Calculated properties

* LiF (100), reaction Li* + F* + iPrOH(g) → Li vacancy + Li(OiPr)(g) + HF(g) at a top Li atom (originally bonded to 5 F), 1.18 nm² cell: RPBE//r2SCAN+rVV10 (remark: r2SCAN+rVV10 missed its lab check on which materials etch) ΔE_overall per atom removed 3.97 eV
* bulk CaF2 [Fm-3m], etch reaction CaF2(s) + H(Me2amd)(g) → CaF(Me2amd)(g) + HF(g) (Me2amd = N,N'-dimethylacetamidinate): HSE06-D3(BJ)//r2SCAN+rVV10 (remark: only r2SCAN+rVV10 has a lab check's verdict) ΔE_overall per atom removed 4.75 eV
* ZnF2 (110), reaction Zn* + 2 F* + CF3COOH(g) → Zn vacancy + ZnF(CF3COO)(g) + HF(g) at a top Zn atom (originally bonded to 5 F), 1.65 nm² cell: r2SCAN+rVV10 (remark: this method missed its lab check on which materials etch) ΔE_overall per atom removed 3.90 eV
* MgCl2 (10-14), reaction Mg* + 2 Cl* + dmpe(g) → Mg vacancy + MgCl2(dmpe)(g) (dmpe = 1,2-bis(dimethylphosphino)ethane) at a top Mg atom (originally bonded to 5 Cl), 1.56 nm² cell: r2SCAN+rVV10 (remark: not checked against measurements) ΔE_overall per atom removed 1.50 eV
* ScF3(100) at its fivefold site, reaction Sc* + 3 F* + 3 CH3SH(g) → Sc vacancy + Sc(SCH3)3(g) + 3 HF(g) at a top Sc atom (originally bonded to 5 F), 1.62 nm² cell: HSE06-D3(BJ)//r2SCAN+rVV10 (remark: r2SCAN+rVV10 missed its lab check on which materials etch; includes a rearrangement of the surface; the vacancy's form may be peculiar to r2SCAN+rVV10) ΔE_overall per atom removed 8.43 eV
* fluorinated rutile SnO2(110) surface with F coverage of 9.3 nm⁻², reaction Sn* + 4 F* + 4 HCOOH(g) → Sn vacancy + Sn(HCOO)4(g) + 4 HF(g) at a top Sn atom (originally bonded to 5 O and 1 F), 1.29 nm² cell: RPBE//r2SCAN+rVV10 (remark: r2SCAN+rVV10 missed its lab check on which materials etch; sensitive to the slab's thickness) ΔE_overall per atom removed 3.05 eV
* GaF3(01-12) at its fivefold site, reaction Ga* + 3 F* + pyridine(g) → Ga vacancy + GaF3(py)(g) (py = pyridine) at a top Ga atom (originally bonded to 5 F), 2.01 nm² cell: ωB97M-V//r2SCAN+rVV10 (remark: not checked against measurements) ΔE_overall per atom removed 2.75 eV
* periodic bulk crystal of AgCl [Fm-3m], etch reaction AgCl(s) + PMe3(g) → AgCl(PMe3)(g): rev-vdW-DF2//r2SCAN+rVV10 (remark: only r2SCAN+rVV10 has a lab check's verdict) ΔE_overall per atom removed 0.10 eV
* m-ZrO2(-111) fluorinated to 18.0 F per nm², reaction Zr* + 4 F* + 3 Ga(NMe2)3(g) → Zr vacancy + ZrF(NMe2)3(g) + 3 GaF(NMe2)2(g) at a top Zr atom (originally bonded to 6 F; already out on the surface, 6.4 Å from its lattice site), in a rebuilt form of the surface, 1.33 nm² cell: RPBE//r2SCAN+rVV10 (remark: r2SCAN+rVV10 missed its lab check on which materials etch; the last uptake includes an O atom's return to its site; the surface has many rebuilt forms, and lower ones may exist; the surface is metastable, as it has a lower form) ΔE_overall per atom removed 2.01 eV
* amorphous-state ZrF4, reaction Zr* + 4 F* + 3 Zn(C2H5)2(g) → Zr vacancy + ZrF(C2H5)3(g) + 3 ZnF(C2H5)(g) at a top Zr atom (originally bonded to 6 F), 1.39 nm² cell: HSE06-D3(BJ)//r2SCAN+rVV10 (remark: r2SCAN+rVV10 missed its lab check on which materials etch; one site of one small amorphous model) ΔE_overall per atom removed 6.36 eV
* amorphous HfOF2, reaction Hf* + 4 F* + SiH4(g) → Hf vacancy + HfHF3(g) + SiH3F(g) at a top Hf atom (originally bonded to 6 F), 1.39 nm² cell: ωB97M-V//r2SCAN+rVV10 (remark: r2SCAN+rVV10 missed its lab check on which materials etch; one site of one small amorphous model) ΔE_overall per atom removed 3.96 eV
* β-PbF2(111) surface, reaction Pb* + 2 F* + SiI4(g) → Pb vacancy + PbFI(g) + SiFI3(g) at a top Pb atom (originally bonded to 7 F), 1.35 nm² cell: rev-vdW-DF2//r2SCAN+rVV10 (remark: r2SCAN+rVV10 missed its lab check on which materials etch; may include a rearrangement of the surface; the vacancy's form may be peculiar to r2SCAN+rVV10) ΔE_overall per atom removed 2.20 eV
* CuCl (110), reaction Cu* + Cl* + 2 pyridine(g) → Cu vacancy + CuCl(py)2(g) (py = pyridine) at a top Cu atom (originally bonded to 3 Cl), 1.60 nm² cell: RPBE//r2SCAN+rVV10 (remark: not checked against measurements; the whole slab distorted, so it may not be the real surface) ΔE_overall per atom removed -0.18 eV
* SnF4 (001), reaction Sn* + 4 F* + 4 Htfac(g) → Sn vacancy + Sn(tfac)4(g) + 4 HF(g) (tfac = trifluoroacetylacetonate) at a top Sn atom (originally bonded to 6 F), 1.65 nm² cell: rev-vdW-DF2//r2SCAN+rVV10 (remark: r2SCAN+rVV10 missed its lab check on which materials etch) ΔE_overall per atom removed 3.52 eV
* bare CuO(111), reaction Cu* + 2 Hacnac(g) → Cu vacancy holding 2 H + Cu(acnac)2(g) (acnac = 4-iminopent-2-en-2-olate) at a top Cu atom (originally bonded to 3 O), 1.39 nm² cell: rev-vdW-DF2//r2SCAN+rVV10 (remark: r2SCAN+rVV10 missed its lab check on which materials etch; another spin state is close in energy; its electronic state is in doubt; r2SCAN+rVV10 distorts this crystal's cell) ΔE_overall per atom removed -0.48 eV
* fluorine-passivated α-Al2O3(0001) with 10.2 fluorine atoms per nm², reaction Al* + 3 F* + SiCl4(g) → Al vacancy + AlF2Cl(g) + SiFCl3(g) at a top Al atom (originally bonded to 3 F and 3 O), in a rebuilt form of the surface, 1.37 nm² cell: HSE06-D3(BJ)//r2SCAN+rVV10 (remark: r2SCAN+rVV10 missed its lab check on which materials etch; the surface has many rebuilt forms, and lower ones may exist) ΔE_overall per atom removed 4.28 eV